When gaseous YCl3(thf)⁺ (doublet, cation of: trichloro(tetrahydrofuran)yttrium) is calculated with ωB97X-D3(BJ), the smallest yttrium–chlorine internuclear separation (central atom to ligand) is 2.395 angstrom, the longest Y(center)–Cl(ligand) distance is 2.546 angstrom, the R_Y–O is 2.211 angstrom, the smallest Cl–Y–Cl bond angle is 62 °, the largest chlorine–yttrium–chlorine bond angle is 130 ° and the smallest Cl–Y–O valence angle is 109 °.